{"compound": "MgNi₂O₄", "space_group": "No. 88", "system": "substitutional manganese impurity at the nickel site (Mn_Ni), 25% Mn-doped", "method": "PBEsol", "density of states N(E) averaged over approximately E_F ± 0.4 eV [states/eV per atom]": 0.351, "spin polarization around the Fermi energy [%]": 58.44, "net spin magnetization integrated over the cell [μB]": 6.998, "highest spin moment of any atom [μB]": 2.711}
{"compound": "CuGaS2", "space_group": "Pmn21", "system": "neutral Cu vacancy, 32-atom cell", "method": "r²SCAN+SOC", "density of states N(E) averaged over approximately E_F ± 0.4 eV [states/eV per atom]": 0.121}
{"compound": "MoCr₃B₄", "space_group": "No. 38", "system": "neutral chromium vacancy defect (Vac_Cr) (site 2 of 2), 24-atom supercell", "method": "r²SCAN", "density of states N(E) averaged over approximately E_F ± 0.4 eV [states/eV per atom]": 0.508}
{"compound": "TiWMoC₂", "space_group": "No. 160", "method": "SCAN", "density of states N(E) averaged over approximately E_F ± 0.4 eV [states/eV per atom]": 0.568}
{"compound": "cubic Laves phase YNi₂", "method": "PBEsol", "density of states N(E) averaged over approximately E_F ± 0.4 eV [states/eV per atom]": 0.660}
{"compound": "Fe₂CoZn", "space_group": "No. 123", "method": "PBEsol", "density of states N(E) averaged over approximately E_F ± 0.4 eV [states/eV per atom]": 0.739, "spin polarization around the Fermi energy [%]": -41.21, "highest spin moment of any atom [μB]": 2.509}
{"compound": "Ti2NbVSi8", "space_group": "C222", "method": "SCAN", "density of states N(E) averaged over approximately E_F ± 0.4 eV [states/eV per atom]": 0.303}
{"compound": "ordered TiSi₀.₅Ge₀.₅", "space_group": "No. 47", "system": "neutral germanium vacancy defect (Vac_Ge), 32-atom supercell", "method": "PBEsol", "density of states N(E) averaged over approximately E_F ± 0.4 eV [states/eV per atom]": 0.744}
{"compound": "Pt3In7", "space_group": "Im-3m", "system": "Ga substituting for In (7-fold site), 3.57% Ga", "method": "r²SCAN", "density of states N(E) averaged over approximately E_F ± 0.4 eV [states/eV per atom]": 0.256}
{"compound": "CuNi₃Zn₄", "space_group": "No. 139", "method": "LDA", "density of states N(E) averaged over approximately E_F ± 0.4 eV [states/eV per atom]": 0.360}
{"compound": "Mg2Pb", "space_group": "Fm-3m", "system": "Al substituting for Pb, 12.5% Al", "method": "revTPSS", "density of states N(E) averaged over approximately E_F ± 0.4 eV [states/eV per atom]": 0.199}
{"compound": "Ta2V2CN3", "space_group": "Fmm2", "method": "PBEsol", "remark": "doubtful", "density of states N(E) averaged over approximately E_F ± 0.4 eV [states/eV per atom]": 0.402}
{"compound": "cubic perovskite SrTaO₃", "system": "neutral antisite strontium on the tantalum sublattice (Sr_Ta), 40-atom supercell", "method": "PBEsol", "remark": "doubtful", "density of states N(E) averaged over approximately E_F ± 0.4 eV [states/eV per atom]": 0.217}
{"compound": "Bi2RuScO6", "space_group": "R3", "system": "Si substituting for Bi (site 1 of 2), 1 in 6", "method": "PBEsol", "remark": "doubtful", "density of states N(E) averaged over approximately E_F ± 0.4 eV [states/eV per atom]": 0.270, "spin polarization around the Fermi energy [%]": -61.10}
{"compound": "Ti₂HfCN₂", "space_group": "No. 156", "system": "neutral titanium vacancy defect (Vac_Ti) (next to 3 C and 3 N), 24-atom supercell", "method": "PBEsol", "density of states N(E) averaged over approximately E_F ± 0.4 eV [states/eV per atom]": 0.251}
{"compound": "1T-PtSe2", "space_group": "P-3m1", "system": "I substituting for Se, 1 in 18", "method": "PBE", "density of states N(E) averaged over approximately E_F ± 0.4 eV [states/eV per atom]": 0.295}